Crystal & Space group & Case & Method & Remark & Electron band mass [m_e] & lab value \\
\hline
orthorhombic cadmium vanadium oxide (CdVO$_{3}$) & Cmmm & - & DFT-r2SCAN & - & 0.89 & - \\
rhombohedral ordered ZnS$_{0.5}$Te$_{0.5}$ & R3m & ε$_{biax}$ = +1.6% in the (0001) plane & GLLB-SC & - & 0.16 & - \\
cubic NaSr$_{2}$O$_{6}$Br & Fm$\bar{3}$m & - & DFT-PBEsol & - & 0.48 & - \\
orthorhombic AlB$_{2}$N$_{3}$ & Cmc2$_{1}$ & - & DFT-PBE & - & 0.88 & - \\
NaBiS2 & R-3m & - & DFT-PBEsol & - & 0.23 & - \\
trigonal Al$_{3}$AsSb$_{2}$ & P3m1 & ε$_{biax}$ = -2% in the (10$\bar{1}$0) plane & revTPSS & - & 0.14 & - \\
As2Te2S & R3m & - & PBE+D3(BJ) & doubtful: the gap is so narrow that the bands may be inverted & 0.07 & - \\
orthorhombic calcium gallium sulfide (CaGa$_{2}$S$_{4}$) & Cccm & under uniaxial strain of +1.5% in the [100] direction, other dimensions fixed & DFT-PBEsol & - & 0.46 & - \\
monoclinic tantalum vanadium oxide (TaVO$_{5}$) & Cm & - & DFT-PBE & - & 3.49 & - \\
monoclinic GeSi$_{2}$N$_{4}$ & Cc & under biaxial strain of -2.25% in the (001) plane, other dimensions fixed & DFT (LDA) & - & 0.68 & - \\
monoclinic ordered In$_{0.25}$Ga$_{0.5}$Al$_{0.25}$As & Cm & - & DFT (LDA) & - & 0.04 & - \\
YAlO3 & R3 & - & DFT-PBEsol & - & 0.58 & - \\
Li2TaNbO6 & P4/m & - & DFT-PBEsol & - & 0.45 & - \\
InGaZnO4 & R3m & +1.6% biaxial strain in the (0001) plane, other dimensions held & RPBE & - & 0.18 & unstrained InGaZnO4 (amorphous): electron mass = 0.34 m_e \\
rhombohedral ordered Sn$_{0.2}$Si$_{0.8}$C & R3m & ε$_{biax}$ = +3.6% in the (11$\bar{2}$0) plane & DFT-PBEsol & - & 0.37 & - \\
monoclinic ordered GeS$_{0.25}$Se$_{0.75}$ & Pm & - & rev-vdW-DF2 & - & 0.25 & - \\
orthorhombic HgBe$_{3}$S$_{2}$Se$_{2}$ & Pmm2 & - & DFT-r2SCAN & - & 0.30 & - \\
tetragonal indium gallium phosphide (InGa$_{2}$P$_{3}$) & I$\bar{4}$m2 & - & r²SCAN+D3(BJ) & - & 0.15 & - \\
monoclinic BaNCTeCl & P2$_{1}$/m & under biaxial strain of +2.4% in the (100) plane, other dimensions fixed & PW91 & - & 1.59 & - \\
CdBe3Se2Te2 & Pm & - & BLYP+D3 & - & 0.18 & - \\
HgZnGa4S8 & C2 & at 3 GPa & revPBE & - & 0.22 & - \\
alpha-quartz SiO$_{2}$ & P3$_{1}$21 & ε$_{biax}$ = +0.75% in the (0001) plane & DFT-PBE & - & 0.50 & SiO2 (amorphous): electron mass = 0.5 m_e (film, tunnelling effective mass, thermally grown thin oxide, Fowler-Nordheim tunnelling) \\
CuBiBr2I2 & P2/m & at 4.5 GPa & PBE+D3(BJ) & - & 0.37 & - \\
LiBiSe2 & P4mm & - & DFT-PBE & doubtful & 0.14 & - \\
orthorhombic yttrium indium nitride (YIn$_{2}$N$_{3}$) & Immm & - & mBJ & - & 0.16 & - \\
monoclinic FeAsS & P2$_{1}$/c & under biaxial strain of -4.5% in the (100) plane, other dimensions fixed & DFT-r2SCAN & doubtful & 2.10 & - \\
rhombohedral ordered In$_{0.25}$Ga$_{0.75}$P & R3m & ε$_{biax}$ = +0.8% in the (11$\bar{2}$0) plane & DFT-PBEsol & - & 0.10 & - \\
hexagonal Mg$_{2}$PCl & P$\bar{6}$m2 & - & PBE+D4 & - & 0.27 & - \\
2H-CuGaO$_{2}$ & P6$_{3}$/mmc & ε$_{biax}$ = -1.5% in the (0001) plane & DFT-PBEsol & - & 0.44 & - \\
tetragonal ordered PbHf$_{0.5}$Ti$_{0.5}$O$_{3}$ & P4/mmm & at 6 gigapascals & DFT-PBEsol & doubtful & 0.71 & - \\
trigonal ordered In$_{0.25}$Ga$_{0.75}$Se & P3m1 & under biaxial strain of -1.5% in the (0001) plane, other dimensions fixed & DFT-r2SCAN & doubtful & 0.13 & - \\
rhombohedral ordered GaP$_{0.2}$As$_{0.8}$ & R3m & - & DFT-PBE & - & 0.03 & - \\